{"compound": "BrHN2Sr4", "space_group": "R-3m", "method": "DD-r2SCANH", "theoretical largest eigenvalue gap in the neighborhood of the Fermi level [eV]": 3.548, "theoretical HOMO-LUMO gap [eV]": 3.548}
{"compound": "Mn4O8Sn", "space_group": "C2/m", "method": "r2SCAN0", "remark": "not the ground state", "theoretical largest eigenvalue gap in the neighborhood of the Fermi level [eV]": 3.433, "theoretical HOMO-LUMO gap [eV]": 3.433, "largest local magnetic moment (spin contribution) [μ_B]": 3.594}